Computed values

Formula  Space group  Case  Theory  Remark  Result
Rh₄AgCu  Amm2, orthorhombic  -  PET-OMat-S (machine-learned potential)  without LO-TO splitting  maximum zone-center phonon frequency (no LO-TO splitting) 227 cm⁻¹
CoCu  Pm-3m, cubic  -  DFT-LDA  -  density of states within about 0.2 eV of the Fermi energy 0.842 states/eV per atom; mean carrier speed at the Fermi energy 3.323 10⁵ m/s; degree of spin polarisation around E_F -65.54 %; largest on-site spin moment 1.453 μ_B
GeSi₅  P-3m1, trigonal  +1% uniaxial strain along [0001]  r2SCAN meta-GGA  -  cell volume per atom 20.7 Å3/atom
Ba₃RuSb₂O₆  P-3m1, trigonal  -  DFT (PBEsol)  -  cell volume per atom 16.7 Å3/atom
LaTlSeTe  P-6m2  -  DFT (PBEsol)  -  computed min. direct gap 1.820 eV
SrLa2HfO6  R-3  -  LAK  -  harmonic mean of the directional hole effective masses 1.722 m_0
Ir₃Pt₄Cu  P4/mmm, tetragonal  on the lattice of Co3Pt4Cu  r2SCAN meta-GGA  -  computed energy gap 0.00 eV
dry ice (CO₂)  -  at 2 GPa  DD-RSH-CAM  -  computed min. direct gap 12.47 eV
TiTaCo₃Ni  R3m, rhombohedral  -  DFT (PBEsol)  -  cell volume per atom 12.0 Å3/atom
PtPdV6Si4  Pm  -  r2SCAN meta-GGA  -  cell volume per atom 13.4 Å3/atom
NbRh  Pmma  -  DFT (PBEsol)  -  density of states within about 0.4 eV of the Fermi energy 0.886 states/eV per atom; Hill-averaged shear modulus G_H 81.21 GPa; E_Hill 219.1 GPa; Voigt-Reuss-Hill Poisson ratio ν_VRH 0.349; longitudinal sound speed in the polycrystalline material 5.748 km/s; transverse sound velocity v_t of the polycrystalline aggregate 2.768 km/s
TiVWCo9  R3m  -3.6% biaxial strain in the (11-20) plane, other dimensions held  r2SCAN meta-GGA  -  density of states within about 0.4 eV of the Fermi energy 0.815 states/eV per atom; average in-plane normal stress (+ tensile, − compressive) -28.34 GPa